Crystal; Space group; Functional; Result
LiSrH2F; P4/mmm, No. 123; r²SCAN; "density 3.49 g/cm^3; formation energy with respect to competing phases 43 meV per atom; cohesive energy per atom 3.42 eV/atom"
LuFeB4; Cmmm; GGA-PBEsol; "direction-averaged CLTE (PBEsol, full QHA, T = 300 K) 6.1 ppm/K; degree of cancellation of the positive part of the thermal expansion by negative-γ phonon modes at 300 K with the PBEsol functional 0.0 %"